Calculated properties

Within r²SCAN, Ge (Fd-3m) with Tl on 1.56% of the Ge sites (6.8×10²⁰ cm⁻³) (periodic array of neutral dopants, at the undoped r2SCAN lattice, no spin-orbit coupling, conduction band edge taken at L) (remark: not checked against measurements) is found to have an E_c(Γ) − E_CBM in the undoped host of -0.062 eV, a doping-induced change in the conduction valley offset E_Γ − E_c of 0.003 eV, an energy of the Δ valley (0.81 of the way from Γ to X) above the conduction band minimum in the undoped host of 0.346 eV and a Δ(E_valley − E_c), doped minus undoped, for the CB valley at 0.81 of Γ→X of -0.003 eV.

the CO adsorbate on the Al/Co-terminated CoAl(110) facet was studied in detailed balance with unit sticking on rev-vdW-DF2 (remark: this method missed its lab check on binding energies), where its base-10 logarithm of the desorption rate constant in s⁻¹ at 200 °C equals -7.9, its base-10 logarithm of the desorption rate constant in s⁻¹ at 300 °C equals -3.8 and its base-10 logarithm of the desorption rate constant in s⁻¹ at 400 °C equals -0.9.

Within transition-state theory on r2SCAN+rVV10, the reaction RuO4 → RuO4 (which only trades O with the surface, and is left with no bond to it) on amorphous SiO2 functionalized with 4.1 Si-CH3 groups per square nanometer (at a gas pressure of 10 Pa, in a 1.45 nm² simulation cell) (remark: this method missed its lab check on sticking probabilities; a lower path may exist; a lower, reacted state exists; a product has no bond to the surface, and might desorb; may include the release of crowding strain; one patch of a glass that a learned potential made; other bonds change too; the saddle may be that of another motion; the slab may have a lower form; with estimated vibrations) is found to have a log10 of the net rate per site in s⁻¹ at 150 °C, ignoring competing reactions of -22.9, a log10 of the net rate per site in s⁻¹ at 250 °C, ignoring competing reactions of -18.4, a log10 of the net rate per site in s⁻¹ at 350 °C, ignoring competing reactions of -15.4 and a log10 of the net rate per site in s⁻¹ at 450 °C, ignoring competing reactions of -13.2.

Within harmonic transition-state theory on r2SCAN+rVV10//rev-vdW-DF2, the elementary step SiICH2CHCH2* → CH2CHCH2* + SiI* on NiSi(111) with mixed Ni/Si termination (remark: the same calculation in rev-vdW-DF2 missed its lab check on barriers; the surface itself rearranges) is found to have a log10 of the forward rate coefficient in s⁻¹ at 200 °C of 2.5, a log10 of the forward rate coefficient in s⁻¹ at 300 °C of 4.5 and a log10 of the forward rate coefficient in s⁻¹ at 400 °C of 5.9.